Calculated properties

crystal, space group, method, remark, result
Sc2Se3, C2/m, LDA, doubtful: the gap is so narrow that the bands may be inverted, directionally averaged hole effective mass (harmonic mean) 0.274 m_e
RbCdAlBr6, P312, r2SCAN-L, doubtful, directionally averaged hole effective mass (harmonic mean) 2.339 m_e
CaPbHf2O6, Imm2, r2SCAN+rVV10, -, directionally averaged hole effective mass (harmonic mean) 1.721 m_e
Mg4Te7O, R3, HSE, -, directionally averaged hole effective mass (harmonic mean) 0.433 m_e
scandium aluminate (ScAlO3), Pm-3m, r²SCAN, -, directionally averaged hole effective mass (harmonic mean) 0.660 m_e
chalcopyrite BeGeN2, -, r²SCAN, -, directionally averaged hole effective mass (harmonic mean) 0.524 m_e; polycrystalline shear modulus in the Voigt-Reuss-Hill approximation 153.4 GPa; Young's modulus (Voigt–Reuss–Hill average) 369.2 GPa; c11 333.6 GPa; c12 140.4 GPa
LiLa2AuO2Se2, P-4m2, WC, -, directionally averaged hole effective mass (harmonic mean) 0.463 m_e
AgCuAl2S4, I-42m, r2SCAN+D3(BJ), -, directionally averaged hole effective mass (harmonic mean) 0.701 m_e
ordered InP0.2Sb0.8, I-4, r2SCAN+rVV10, doubtful: the gap is so narrow that the bands may be inverted, directionally averaged hole effective mass (harmonic mean) 0.048 m_e
GdGaO3, R3c, AM05+U+SOC, -, directionally averaged hole effective mass (harmonic mean) 1.790 m_e; highest spin magnetic moment among all atomic sites 6.827 Bohr magnetons; largest orbital moment magnitude on any atom 0.008 Bohr magnetons
CsKS, F-43m, r²SCAN, doubtful, directionally averaged hole effective mass (harmonic mean) 2.467 m_e
Zn6SeTe5, R3, PBEsol+D3(BJ), -, directionally averaged hole effective mass (harmonic mean) 0.215 m_e
K4HgSb2, R-3m, AK13, doubtful, directionally averaged hole effective mass (harmonic mean) 4.640 m_e
AgAlGeS4, I-4, WC, -, directionally averaged hole effective mass (harmonic mean) 1.333 m_e
ZrSn3S7Se, P3m1, mTASK, -, directionally averaged hole effective mass (harmonic mean) 0.597 m_e
Li3VS3Se, R3m, vdW-DF3-opt1, doubtful, directionally averaged hole effective mass (harmonic mean) 1.776 m_e
Cd3Al3SbAs2Se3, Cm, LDA, -, directionally averaged hole effective mass (harmonic mean) 0.186 m_e
Li2LaYTe4, P2/m, TASK, -, directionally averaged hole effective mass (harmonic mean) 0.658 m_e
In5P4Sb, Imm2, r²SCAN, -, directionally averaged hole effective mass (harmonic mean) 0.307 m_e
Rb2Na2HgP2, R-3m, HLE17, doubtful, directionally averaged hole effective mass (harmonic mean) 1.545 m_e
Hg2Cd2Se2TeS, P1, r2SCAN+D3(BJ), -, directionally averaged hole effective mass (harmonic mean) 0.098 m_e
K2ThSnS4, P2/m, r²SCAN, -, directionally averaged hole effective mass (harmonic mean) 0.602 m_e; maximum zone-centre vibrational frequency of the computational cell 288.7 cm^-1
LaNiSb, F-43m, GGA-PBEsol, -, directionally averaged hole effective mass (harmonic mean) 0.261 m_e; polycrystalline shear modulus in the Voigt-Reuss-Hill approximation 41.33 GPa; Young's modulus (Voigt–Reuss–Hill average) 107.3 GPa; c11 196.8 GPa; c12 34.92 GPa
LuTeH, P-6m2, LDA, -, directionally averaged hole effective mass (harmonic mean) 0.128 m_e; polycrystalline shear modulus in the Voigt-Reuss-Hill approximation 68.57 GPa; Young's modulus (Voigt–Reuss–Hill average) 162.9 GPa; c11 165.0 GPa; c12 43.06 GPa; c13 48.32 GPa